Simulation summary

1. rutile titanium dioxide [P4_2/mnm]: r2SCAN (remark: doubtful: it includes the strain energy of another functional's geometry) relative energy vs. the Pbcn polymorph 4.15 meV per atom
2. akimotoite (MgSiO3) [R-3]: LDA (remark: doubtful) relative energy vs. the Pbcn polymorph 28.86 meV per atom
3. rutile-type magnesium hydride: r2SCAN relative energy vs. the Pbcn polymorph -2.09 meV per atom